Computed values

tetragonal Ca1 La2 Mg1(110) [P4mm, #99], 10.4 Å film
functional: HSE06 hybrid DFT
computed E_gap: 0.00 eV

trigonal Mg1 Sb2 Zr1(10-10) [P-3m1, #164], 7.1 Å film
functional: MS-B86bl
work function Φ: 4.50 eV